Simulation summary

We ran PBEsol on Au incorporated on the Ir sublattice (AuIr) (next to 3 In and 6 Y) in hexagonal Y3Ir2In4 intermetallic in P-6, #174 (16.7% Au-doped) and found that its DOS within ~0.4 eV of E_F is 0.554 states/eV per atom.